Computed values

| Crystal | System | Functional | Remark | Core-level Zr 3d5/2 binding-energy shift (relative to the substrate's own line) [eV] |
|---|---|---|---|---|
| hydroxyl-covered monoclinic ZrO2(-111) with a bridging OH density of 4.5 × 10¹⁴ cm⁻² | surface Zr atom (bonded to 6 O, and to I of the adsorbate; 1.5 Å below the adsorbate-free surface's top heavy atom; one of 2 alike) beside intact adsorbed HfI4, adsorbed at an areal density of 0.75/nm² | HSE06 ΔSCF on r²SCAN+rVV10 geometries | its lab check passed, but had no case like this; a bond of the surface opens; less sure for a transition metal in a compound | 0.09 |